First-principles data

Formula; Symmetry; System; Functional; Result
Sc2ZrAlC; P4/mmm; P(C) center, 1-in-6 replacement; LDA; density of states N(E) averaged over approximately EF ± 0.4 eV 0.440 states/eV per atom
Ir3Zn2; R-3m; (10-11) surface, 7.1 Å film; SOGGA; density of states N(E) averaged over approximately EF ± 0.2 eV 0.939 states/eV per atom